Calculated properties

MgTlBiCl6 (P312) (+1.2% biaxial strain in the (11-20) plane) was studied in r²SCAN+rVV10+SOC, where its ΔE vs. the undeformed cell equals 0.479 meV atom⁻¹ and its mean in-plane stress σ∥ (positive = tensile) equals 0.217 GPa.